{"compound": "AlSe", "space_group": "P63/mmc", "method": "hybrid DFT (HSE06)", "computed least direct gap [eV]": 2.91}
{"compound": "CsPrSe₂ (cesium praseodymium selenide)", "space_group": "R3̄m, No. 166", "method": "r2SCAN+rVV10", "binding energy of a hydrogen-like donor [meV]": 71.2, "orbital radius of a hydrogen-like donor [Å]": 8.6, "static permittivity that screens a point charge": 12.3}
{"compound": "ScIr7", "space_group": "Fm-3m", "system": "(111) surface", "method": "BEEF-vdW, on RPBE's structures", "adsorption energy of H by BEEF-vdW [eV]": -0.49, "adsorption energy of CH3 by BEEF-vdW [eV]": 0.33, "adsorption energy of H less that of CH3 by BEEF-vdW [eV]": -0.83}
{"compound": "BaCaO₂ (barium calcium oxide)", "space_group": "R3̄m, No. 166", "method": "DFT (r2SCAN)", "shear modulus [GPa]": 49, "Young's modulus [GPa]": 125}
{"compound": "Lu2Ni2Zn", "space_group": "Immm", "method": "DFT (r2SCAN)", "energy of formation [eV/atom]": -0.5}
{"compound": "Sc₅O₂ (scandium oxide)", "space_group": "C2/m, No. 12", "method": "DFT-LDA", "shear modulus [GPa]": 42, "Young's modulus [GPa]": 111}
{"compound": "Hf3C2", "space_group": "C2/m", "method": "DFT (r2SCAN)", "volume [Å³/atom]": 15}
{"compound": "TaAs (tantalum arsenide)", "space_group": "I4₁md, No. 109", "system": "(107) facet", "method": "DFT (r2SCAN)", "surface energy [J/m2]": 2.1}
{"compound": "α-SnO", "space_group": "P4/nmm, No. 129", "method": "r2SCAN+rVV10", "density [g/cm³]": 6.52, "energy above competing phases [meV/atom]": 39, "cohesive energy [eV/atom]": 4.58, "states at Fermi level [per eV per atom]": 0.02, "experimental value": "density 6.25 g/cm³ (tetragonal, PbO (red) type), cohesive energy 4.3 eV per atom (heat of atomization of crystalline solid)"}
{"compound": "Sc3HgN", "space_group": "Pm-3m", "method": "r2SCAN+rVV10", "bulk modulus [GPa]": 124}
{"compound": "wurtzite-derived CdGeN₂", "method": "hybrid DFT (HSE06)", "energy of formation [eV/atom]": 0.0}
{"compound": "La₃AgSnSe₇ (lanthanum silver tin selenide)", "space_group": "P6₃, No. 173", "system": "(101̄0) facet", "method": "DFT (r2SCAN)", "remark": "on (10−10), next to La and Se", "barrier to splitting adsorbed H2 in r2SCAN [eV]": 1.19, "barrier to splitting gaseous H2 in r2SCAN [eV]": 1.038, "energy of H2's fragments side by side in r2SCAN [eV]": 0.96, "transition-state energy for splitting H2 in r2SCAN [eV]": 1.04}
{"compound": "AgCd₂GaS₄ (silver cadmium gallium sulfide)", "space_group": "I4̄2m, No. 121", "method": "an optimally tuned hybrid (PBE-based, with a spin-orbit correction)", "computed excess of the least direct gap over the band gap, by the optimally tuned hybrid [eV]": 0.00}
{"compound": "CaGd4O7", "space_group": "P-1", "method": "DFT (r2SCAN)", "volume [Å³/atom]": 15}
{"compound": "rock-salt YbO", "method": "DFT (r2SCAN)", "density [g/cm³]": 11.56, "energy above competing phases [meV/atom]": -152, "cohesive energy [eV/atom]": 5.61}
{"compound": "HfCuGe₂ (hafnium copper germanide)", "space_group": "P4/nmm, No. 129", "system": "(112) facet", "method": "DFT (r2SCAN)", "adsorption energy of whole H2O in r2SCAN [eV]": -1.09}
{"compound": "Sr-Pd-Ga compound SrPd₂Ga₂", "space_group": "P4/nmm, No. 129", "system": "(112) facet", "method": "DFT (r2SCAN)", "work function [eV]": 3.5}
{"compound": "Ta-Mn-Ru compound Ta₃MnRu₄", "space_group": "P4/mmm, No. 123", "method": "DFT (r2SCAN)", "shear modulus [GPa]": 105, "Young's modulus [GPa]": 277}
{"compound": "Pd2AgAl", "space_group": "Fm-3m", "method": "DFT (r2SCAN)", "net moment [μB/atom]": 0.0}
{"compound": "stannite Cu₂BeSnSe₄", "space_group": "I4̄2m, No. 121", "method": "hybrid DFT (HSE06)", "computed least direct gap [eV]": 0.62, "computed band gap with spin-orbit coupling [eV]": 0.54}
{"compound": "RuC₄O₄ (100) surface", "space_group": "Ibam, No. 72", "method": "r2SCAN+rVV10", "surface energy [J/m2]": 0.1}
{"compound": "La2PTe", "space_group": "R-3m", "system": "(10-17) surface", "method": "DFT (r2SCAN)", "work function [eV]": 3.1}
{"compound": "KZnSb (potassium zinc antimonide)", "space_group": "P6₃/mmc, No. 194", "method": "RPBE", "remark": "relaxed again to a volume 10% larger than its try's", "adsorption energy of H by RPBE [eV]": 0.60}
{"compound": "AlB2-type ThAl₂ (101̄2) surface", "method": "DFT-LDA", "surface energy [J/m2]": 1.6}
{"compound": "Ca₂ScO₃ (calcium scandium oxide)", "space_group": "Immm, No. 71", "system": "Heᵢ", "method": "DFT (r2SCAN)", "binding energy of one added He atom [eV]": -2.07, "volume that one added He atom takes up [Å³]": 6.0, "change of the cell's net moment with one He atom added [μB]": 0.00}
{"compound": "ScSbS₃", "space_group": "P2₁/m, No. 11", "method": "r2SCAN+D4", "bulk modulus [GPa]": 34}
{"compound": "Sc-Ni-Ga compound ScNiGa", "space_group": "Pnma, No. 62", "method": "DFT (r2SCAN)", "energy of formation [eV/atom]": -0.7}
{"compound": "Ca2Ta2O7", "space_group": "Fd-3m", "system": "interstitial Be", "method": "r2SCAN, against HSE06's band edges", "defect's deepest level, from the nearer band edge [eV]": 0.46}
{"compound": "Nb₂IrTe₆ (niobium iridium telluride)", "space_group": "P3̄1m, No. 162", "system": "(21̄1̄2) facet", "method": "r2SCAN+rVV10", "remark": "perhaps lowered by a distortion", "surface energy [J/m2]": 0.2}
{"compound": "BaAu3In3", "space_group": "Pmmn", "system": "(121) surface", "method": "DFT (r2SCAN)", "remark": "on (121), N next to Ba, H to Au and Ba", "barrier to splitting adsorbed NH3 in r2SCAN [eV]": 1.85, "barrier to splitting gaseous NH3 in r2SCAN [eV]": 1.10, "transition-state energy for splitting NH3 in r2SCAN [eV]": 1.098}
{"compound": "SrCa₃Si₄ (strontium calcium silicide)", "space_group": "Pmm2, No. 25", "system": "(001) facet", "method": "RPBE", "adsorption energy of H by RPBE [eV]": -0.233, "adsorption energy of CO by RPBE [eV]": -0.63, "adsorption energy of H less that of CO by RPBE [eV]": 0.40}
{"compound": "Na₃Zn₂O₄ (sodium zinc oxide)", "space_group": "Pnnm, No. 58", "method": "hybrid DFT (HSE06)", "computed band gap [eV]": 0.0}